Calculated properties

TiO2, N migration by the interstitial mechanism, anatase, charge -1 by r2SCAN (remark: this method missed its lab check) -> diffusion barrier in the (0 0 1) plane 2.04 eV
GaN [P63mc], H migration by the interstitial mechanism, wurtzite, charge +1 by HSE06 -> migration energy in the (0 0 1) plane 1.06 eV
OZn, potassium diffusing interstitially, q=+1 by r2SCAN (remark: this method missed its lab check) -> diffusion barrier in the (0 0 1) plane 0.37 eV
hexagonal MoS₂ [P6₃/mmc], bromine diffusing interstitially, bulk 2H, q=-1 by HSE06 (remark: r2SCAN's barrier changed by -0.31 eV from the smaller supercell to the larger, so it may not be converged in the cell's size) -> migration energy in the (0 0 1) plane 1.16 eV
cubic O₃Sc₂ [Ia3̄], scandium-vacancy-assisted migration of scandium-site zirconium, bixbyite, q=-2 by HSE06 -> migration energy (Em) for three-dimensional transport 3.09 eV, maximum E_saddle among steps that move the dopant 3.09 eV
SnO2, Cu migration by the interstitial mechanism, rutile, charge +2, unpaired electrons: 1 by r2SCAN (remark: this method missed its lab check) -> Em along [0 0 1] 0.32 eV
ZrO2, V migration by the interstitial mechanism, monoclinic, charge +2, unpaired electrons: 3 by HSE06 (remark: this method missed its lab check) -> Em along [1 0 1] 2.25 eV
TiAl3 [I4/mmm], Al migration by the vacancy mechanism, path: the easiest by r2SCAN on a learned potential's paths -> Em 0.92 eV